| crystal | space group | functional | remark | result |
|---|---|---|---|---|
| tetragonal Au4 Ta1 Ti1 | P4/mmm, tetragonal | r2SCAN | metallic, and in good metals electrons carry most of the heat | ratio of bulk to shear moduli (K/G) 3.41; longitudinal wave speed cL 3.73 km/s; transverse acoustic velocity 1.72 km/s; average speed of sound 1.93 km/s; characteristic Debye temperature Θ 223 K; theoretical minimum κL 0.60 W/(m K) |
| tetragonal Ga1 Ir4 Sn3 Y2 | P-4m2, tetragonal | r2SCAN | - | bulk modulus K 146 GPa |
| hexagonal Pd2 Pt1 Zn3 Zr3 | P-62m, hexagonal | r2SCAN | - | bulk modulus K 145 GPa |
| trigonal Ca1 I1 O6 Tl1 | P-31c, trigonal | r2SCAN | - | electron eff. mass (ab plane) 0.39 m_0; me* along c 0.54 m_0 |